Calculated properties

- Nb16InPbSi6C8 (space group P-6): PBEsol cell volume per atom 14 Å³/atom